Calculated properties

## ZnMoO4 (P2/c), (001) surface, 4.9 Å film
TASK results
EA: 3.89 eV